Calculated properties

Formula & Symmetry & Functional & Result \\
\hline
L12 HoAl₃ & - & PBE & shear elastic modulus 62.4 GPa; E 148 GPa \\
La2NiZn5 & P21/m & PBE & magnetic moment per atom 0.00 μ_B/atom \\